| formula | symmetry | functional | remark | result |
|---|---|---|---|---|
| orthorhombic Co2Cu3Al3 intermetallic | No. 47 | r2SCAN | doubtful | volume 12.1 A^3/atom |
| monoclinic PdSi2 (palladium silicide) | No. 12 | PBEsol | - | N(E) within ~0.2 eV of EF 0.261 states/eV per atom; Voigt–Reuss–Hill shear modulus 56.05 GPa; Hill-averaged Young's modulus 148.6 GPa; Poisson's ratio from the Hill-averaged bulk and shear moduli 0.326; longitudinal sound velocity vl (polycrystalline) 6.081 km s⁻¹; isotropic aggregate VS 3.093 km s⁻¹ |